1. tetragonal SnHfCaBaO₆ (I-4): GGA-PBEsol (remark: doubtful: the cell and its end members may not have kept one structure) energy of mixing ΔE_mix (reference states: BaCaHf₂O₆ and BaCaSn₂O₆, both in space group I-42m) -12.19 meV atom⁻¹